Calculations on a Si vacancy near the interface of SiO2 on Si(001) (model 3) (7.6 Å into the Si from interface 1, at a site bonded to 4 Si) with HISS (remark: one site in one model; the same calculation in HSE06 missed its lab check) yield an effective correlation energy U (charge +1) of 0.59 eV, an effective correlation energy U (charge 0) of 0.39 eV and an effective correlation energy U (charge -1) of 0.46 eV. Calculations on a vacancy of Mo beside O on Se's site in free-standing monolayer 2H-MoSe2 with HSE06 (remark: a charge is only barely stable) yield a highest stable charge of 1 e and a lowest stable charge of -2 e.